three-pulse thermal ALD process for NiSi with Ni(PF3)4 first, Si2Cl6 second and H2 third on Ni- and Si-co-terminated NiSi(111), doses: 10 Pa for 2 s then 100 Pa for 10 s then 100 Pa for 10 s, with 5 s purges | a mean-field microkinetic model on rev-vdW-DF2 (worse than guessing on published processes) (remark: this model missed its lab check; no growth of NiSi; that may be false, as this functional puts deposition too far uphill; not yet steady) | net Ni growth per cycle (400 °C) 0.00 atoms/nm² | net Si growth per cycle (400 °C) 0.0070 atoms/nm²
thermal ALD of Ni2Si on Ni-terminated δ-Ni2Si(100) (axes b < a < c) from Ni(iPr-dad)2, then Si2H6, doses: 10 Pa for 2 s then 100 Pa for 10 s, with 5 s purges, iPr-dad: 1,4-diisopropyl-1,4-diazabutadiene | a mean-field microkinetic model on optB88-vdW//rev-vdW-DF2 (worse than guessing on published processes) (remark: this model missed its lab check; growth from the precursor alone may be false; the model has no sink for the precursor's carbon, so any that stays limits growth; saturation is unsure, as dense layers rebuild the surface; unlimited, CVD-like growth from an endless supply of gas, off the film's composition, with solid C favoured; not yet steady) | net Ni growth per cycle (200 °C) 0.54 atoms/nm² | net Si growth per cycle (200 °C) 1.1 atoms/nm²
thermal ALD of Ni on Ni(111) from Ni(dmap)2, then Zn(C2H5)2, doses: 10 Pa for 2 s then 100 Pa for 10 s, with 5 s purges, dmap: 1-dimethylamino-2-propoxide | a mean-field microkinetic model on rev-vdW-DF2 (worse than guessing on published processes) (remark: this model missed its lab check; may miss an oxide, with no Hubbard U; the model has no sink for the precursor's carbon, so any that stays limits growth; no growth of Ni, with solid C favoured; that may be false, as this functional puts deposition too far uphill; the precursor alone deposits more if its residues can form a compound) | net Ni growth per cycle (200 °C) 0.00 atoms/nm² | net Ni growth per cycle (300 °C) 0.086 atoms/nm²